clean α-Al2O3(0001), surface Al atom (bonded to 3 O, and to Cl of the adsorbate; 0.3 Å above the adsorbate-free surface's top heavy atom; one of 3 alike) beside intact adsorbed TaCl5, 0.73 nm⁻² coverage by HSE06 ΔSCF on r2SCAN+rVV10 geometries (remark: its lab check passed, but had no case like this) -> Al 2p3/2 binding energy shift relative to the substrate peak 0.30 eV